Q: What does r²SCAN on r²SCAN+rVV10 geometries give for a Cl atom (in Cl3MoO; bonded to Mo) of reacted MoOCl4 (split into Cl3MoO (on Cu) and Cl (on Cu)) on bare Cu(111) (coverage 1.14 per nm²) (remark: other products may be lower; a charge-transfer final state, so the main line may lie higher)?
A: The Bader charge of Cl (with the core hole, counting its charge) is 0.03 e and the adsorbate's gain of Bader electrons with the core hole (which overstates the charge transfer) is 0.85.

Task: estimate the r²SCAN on r²SCAN+rVV10 geometries result for a Cl atom (bonded to Al and 2 Ru of the surface; one of 2 alike) of reacted InCl3 (split into ClIn (on Ru) and 2 × Cl (on Al and Ru)) on bare RuAl(110) (coverage 1.00 per nm²) (remark: other products may be lower).
Answer: Bader charge of Cl (ground state) -0.64 e, Bader charge of Cl (with the core hole, counting its charge) -0.11 e and adsorbate's gain of Bader electrons with the core hole (which overstates the charge transfer) 0.59